Formula, Symmetry, Case, Method, Result
Li8Po3Te, Pm-3m, -, DFT (r2SCAN), mean electronic relative permittivity 5.088; long-wavelength refractive index (mean over directions) 2.256; birefringence (extraordinary less ordinary index) 0.000
Cu3Sc3Se8Si, P-4, -, r2SCANh, computed smallest direct gap 2.311 eV
CaBi2S4, Cmcm, -, DFT (r2SCAN), computed smallest direct gap 1.468 eV
Ag2CdS2Te2Ti, Fmm2, -, PET-OMat-S (machine-learned potential), lowest optical phonon at the zone centre (negative if imaginary) 36.87 cm⁻¹
HgMgTe2, P-4m2, -0.5% equibiaxial strain in (001), hybrid DFT (HSE06), volume 34.4 Å³/atom
AuILi2, Fm-3m, -, DFT (r2SCAN), hole mass (harmonic mean over directions) 0.144 m_e
Br2Cl2Cs2I2S, Fmmm, -, DFT (r2SCAN), volume 35.8 Å³/atom
Ca3N3P, P4/mmm, -, PET-MAD-S 1.6 (machine-learned potential), volume 15.0 Å³/atom
AlCHf2 MAX phase, P63/mmc, -, hybrid DFT (HSE06), volume 16.6 Å³/atom
Pb5S3Se2, R-3m, -, AM05, computed smallest direct gap 0.249 eV
Pb3PtSeTe3, R3m, -, DFT (r2SCAN), density of states within about 0.2 eV of the Fermi level 0.410 states/eV per atom
GaKMg2O4, I-42m, -, hybrid DFT (HSE06), volume 13.2 Å³/atom